First-principles data

Q: What does RPBE//rev-vdW-DF2 give for SiH₂Cl adsorbed on the Si-terminated C54-TiSi₂(111) surface precovered with 8.8 Si atoms/nm² (1.36 nm² of surface per periodic cell) (remark: the same calculation in rev-vdW-DF2 missed its lab check on clean surfaces)?
A: The formation energy (against SiH4(g), HCl(g) and H2(g)) is -0.87 eV and the change in adsorption energy from the clean surface (positive if weaker) is -0.19 eV.

Q: What does r2SCAN+rVV10//rev-vdW-DF2 give for cyclic CCHCHCHCHCH adsorbed on the Mo(111) surface (remark: the same calculation in rev-vdW-DF2 missed its lab check)?
A: The formation energy (against CH4(g) and H2(g)) is 5.66 eV.

Q: What does RPBE//rev-vdW-DF2 give for RhCl(CO) adsorbate on Si-terminated RhSi(011) with the MnP structure (lattice axes b < a < c) (remark: the same calculation in rev-vdW-DF2 missed its lab check; some starts fell apart, so it may be short-lived)?
A: The formation energy (against Rh(s), CH4(g), H2O(g), HCl(g) and H2(g)) is 0.81 eV.

Task: estimate the r2SCAN+rVV10//rev-vdW-DF2 result for O adatom on Si/Ti-terminated Ti₅Si₃(0001) (remark: the same calculation in rev-vdW-DF2 missed its lab check; run without spin, with rev-vdW-DF2's change with spin added; the program warned about an electronic state; an adsorbed atom has sunk below the surface).
Answer: formation energy (against H2O(g) and H2(g)) -3.56 eV

Task: estimate the DFT (r2SCAN) result for substitutional Cl on the O site in amorphous In-Zn-O (In:Zn = 5:1) (at an O site originally bonded to Zn at 2.04 Å, In at 2.27 Å, In at 2.32 Å, In at 2.43 Å, In at 2.53 Å, Fermi level at the conduction band minimum, against ½Cl2 and ½O2) (remark: a learned potential made the glass; not checked against measurements; one site in one model; in a larger cell the conduction band may take its electrons).
Answer: formation energy (charge -1) 3.50 eV

Task: estimate the DFT (r2SCAN) result for interstitial O₂ in a-InGaZnO₄ (cooling rate 3 K/ps) (at a site next to a void, relaxing in charge state 0 to triplet O₂ with one O–Zn bond of 2.43 Å and the other O not bonded to any metal, Fermi level at the CBM, relative to O₂ gas) (remark: a learned potential made the glass; not checked against measurements, and a related check on crystals missed; without dispersion; one site in one model).
Answer: formation energy (charge -1) 0.18 eV and formation energy (charge -2) -0.24 eV

Task: estimate the optB88-vdW//rev-vdW-DF2 result for Al(CH3)2Cl2 adsorbed on Al-terminated RuAl(100) (remark: the same calculation in rev-vdW-DF2 missed its lab check).
Answer: formation energy (against Al(s), CH4(g), HCl(g) and H2(g)) -3.71 eV

Task: estimate the r2SCAN+rVV10//rev-vdW-DF2 result for Al(CH₃)₂ClF on Al-terminated Al₃Ta(110) (remark: the same calculation in rev-vdW-DF2 missed its lab check).
Answer: formation energy (against Al(s), CH4(g), HCl(g), HF(g) and H2(g)) -3.39 eV

Q: What does HISS give for interstitial O near the interface of SiO2 on Si(001) under 1.5% biaxial compression (6.0 Å into the amorphous SiO2 from interface 1, bonded to 2 Si at charge 0, bonded to 2 Si at charge -2, Fermi level at the VBM of Si, against O2 molecules) (remark: one site in one model; the defect moves or rebonds away from this site; not checked against measurements)?
A: The formation energy (charge 0) is 1.17 eV.

Task: estimate the r2SCAN+rVV10//rev-vdW-DF2 result for adsorbed CHCO on Ru(10-15) (remark: the same calculation in rev-vdW-DF2 missed its lab check).
Answer: formation energy (against CH4(g), H2O(g) and H2(g)) 1.94 eV

Task: estimate the rev-vdW-DF2 result for surface-bound PF₂ on silicon-terminated tetragonal MoSi₂(112) (remark: this method missed its lab check).
Answer: formation energy (against HF(g), PH3(g) and H2(g)) -1.29 eV

Task: estimate the DFT (r2SCAN) result for interstitial H near the Si(001)/Al₂O₃ interface (1.5 Å into the amorphous Al2O3 from interface 2, the lower (001) face of Si against Al2O3, bonded to 1 O at charge +1, bonded to 1 Si at charge -1, Fermi level at the VBM of Si, against H2 molecules) (remark: one site in one model; its depth differs with its charge; not checked against measurements).
Answer: formation energy (charge -1) 0.99 eV

Q: What does rev-vdW-DF2 give for cyclic CCHCH(O)CHCH adsorbed on the W(110) surface (remark: this method missed its lab check; some starts fell apart, so it may be short-lived)?
A: The formation energy (against H2O(g), CH4(g) and H2(g)) is 3.70 eV.

Task: estimate the DD-PBE0 result for a single N-for-O substitution in an amorphous oxide with cation composition In:Ga:Zn = 1:3:2 (O site with d(O–Ga) = 1.84, 2.01 Å and d(O–Zn) = 1.98, 2.16 Å in the defect-free cell, ε_F at CBM, μ = ½E(N₂) and ½E(O₂)) (remark: a learned potential made the glass; not checked against measurements, and a related check on crystals missed; one site in one model).
Answer: formation energy (charge +1) 5.76 eV and formation energy (charge -1) 2.73 eV

Q: What does hybrid DFT (HSE06) give for oxygen interstitial defect in a-In-Zn-O, In/Zn = 2/1 (at a site where it rests at charge 0 as a peroxide ion, with O bonded to Zn at 2.03 Å, In at 2.18 Å, Zn at 2.44 Å, and O bonded to Zn at 2.09 Å, In at 2.28 Å, In at 2.56 Å, Fermi level at the conduction band minimum, against ½O2) (remark: a learned potential made the glass; not checked against measurements, and a related check on crystals missed; a single hole may be bound too weakly; one site in one model)?
A: The formation energy (charge -1) is 0.76 eV.

Task: estimate the RPBE//rev-vdW-DF2 result for iPr-amd adsorbed on Al-terminated θ-CuAl2(001) (iPr-amd: N,N'-diisopropylacetamidinate) (remark: the same calculation in rev-vdW-DF2 missed its lab check).
Answer: formation energy (against CH4(g), NH3(g) and H2(g)) 7.70 eV